First-principles data

1. CsK₂Na₂H₅ in C2/m: SevenNet-l3i5 (machine-learned potential) volume 23 Å³ per atom
2. TiAuSi₂ in P4/mmm, in the unit cell of TiAuAl₂: DFT-HSE06 computed VBM–CBM gap 0.0 eV
3. TiCu₃ in P4/mmm: DFT-HSE06 (remark: doubtful: it includes the strain energy of another functional's geometry) formation energy 0.1 eV atom⁻¹
4. MgPbSn₄Se₆ in P2/m: SCAN+rVV10 formation energy -0.5 eV atom⁻¹
5. AlSb₃Nb₄O₁₆ in P1: MACE-MPA-0 (machine-learned potential) volume 15 Å³ per atom
6. NiAs-type barium oxide in P6₃/mmc, initial space group P63/mmc: DFT-HSE06 computed VBM–CBM gap 3.8 eV [expt.: BaO (NaCl structure, Fm-3m): band gap 3.98 eV (2 K, direct, at X)]
7. La₂YHf in Pmmm: DFT-HSE06 average DOS within approximately ±0.2 eV of the Fermi level 0.734 states/eV per atom, mean Fermi velocity ⟨v_F⟩ 4.263 10⁵ m/s
8. CaMgAsI in R3̄m: HSE06+D3 (remark: without LO-TO splitting) highest phonon wavenumber at q = 0 (without LO–TO splitting) 299 cm^-1